Calculations on the (001) Zn₂Pt₂Ti surface in C2/m (4.4 Å thick layer) with HSE yield an electronic DOS in a window of about ±0.2 eV centered on the Fermi energy of 0.424 states/eV per atom.
Calculations on AuLaBa₂ in P4mm with BEEF-vdW yield an electronic DOS in a window of about ±0.2 eV centered on the Fermi energy of 1.462 states/eV per atom and an average vF of 2.432 10⁵ m/s.
Calculations on the (100) CoY₃ surface in Pnma (3.4 Å thick layer) with r²SCAN yield an electronic DOS in a window of about ±0.2 eV centered on the Fermi energy of 1.046 states/eV per atom.
Calculations on a 2D sheet of Sn₂VSe₆ in P-31m (2 monolayers) with DFT-LDA (remark: doubtful: the cells may differ in a second way, such as a distortion that only some of them made, so their differences needn't come from the stated change) yield an electronic DOS in a window of about ±0.2 eV centered on the Fermi energy of 0.277 states/eV per atom.